Co3NiSi8 [Cmmm], neutral native silicon interstitial, 24-atom simulation cell, with respect to the elemental phases; PET-OMat-S (machine-learned potential); formation energy: 2.9 eV
ordered In0.5Ga0.5P [Pm], neutral indium vacancy (site 2 of 3), 24-atom simulation cell, with respect to the elemental phases; MACE-MPA-0 (machine-learned potential); formation energy: 2.7 eV
Na2CdSiO4 [C2221], neutral He interstitial, 32-atom cell, from the pure elements; LAK (remark: doubtful: it includes the strain energy of another functional's geometry); formation energy: 0.5 eV
HgTaO3 [Pm-3m], neutral O vacancy, 40-atom cell, from the pure elements; MACE-MPA-0 (machine-learned potential); formation energy: 3.7 eV